- Hf-Zn-In compound Hf2ZnIn (P4/mmm, #123): PBEsol (remark: doubtful: two programs disagree under PBEsol) ρ0λ along c 31.95 10⁻¹⁶ Ω m²
- Ca-Au-Ga-Al compound CaAuGaAl2 (I4mm, #107): PBEsol ρ0λ along c 13.25 10⁻¹⁶ Ω m²
- barium rhodium tin germanide (BaRhSnGe2) (I4mm, #107): r2SCAN ρ0λ along c 17.44 10⁻¹⁶ Ω m²
- BaPtZn2Si (I4mm), on the lattice of BaPtZn2Ge: r2SCAN ρ0λ along c 16.70 10⁻¹⁶ Ω m²
- Pd2AuAl3 (P4/mmm), on the lattice of Pd2NiAl3: PBEsol ρ0λ along c 9.844 10⁻¹⁶ Ω m²
- Mg-Ag compound Mg5Ag (R32, #155): r2SCAN ρ0λ along c 13.16 10⁻¹⁶ Ω m²
- Zr2Ti (I4/mmm): r2SCAN ρ0λ along c 7.320 10⁻¹⁶ Ω m²
- V-W compound VW4 (R-3m, #166): r2SCAN ρ0λ along c 9.962 10⁻¹⁶ Ω m²
- palladium copper silicide (PdCuSi2) (P4/mmm, #123): r2SCAN ρ0λ along c 7.247 10⁻¹⁶ Ω m²
- CaLa2Se3 (P-3m1), on the lattice of BaLa2Se3: r2SCAN ρ0λ along c 450.9 10⁻¹⁶ Ω m²
- Ba-Sr-Cu-Zn compound BaSrCu2Zn2 (P-3m1, #164): PBEsol ρ0λ along c 24.73 10⁻¹⁶ Ω m², Poisson's ratio (Voigt–Reuss–Hill average) 0.358, polycrystalline longitudinal elastic wave velocity vl 3.264 km/s, isotropic aggregate VS 1.534 km/s, θD from the mean sound velocity 178.6 K
- lutetium gold silicide (LuAuSi) (P6_3/mmc, #194), fixed LaAuSi cell: r2SCAN ρ0λ along c 22.55 10⁻¹⁶ Ω m²
- AgSn2 (P63/mmc): r2SCAN ρ0λ along c 9.032 10⁻¹⁶ Ω m²
- Pd (R-3m, #166): PBEsol ρ0λ along c 7.291 10⁻¹⁶ Ω m²
- TaZnAl (P4/nmm), on the lattice of TaAuAl: r2SCAN ρ0λ along c 24.92 10⁻¹⁶ Ω m²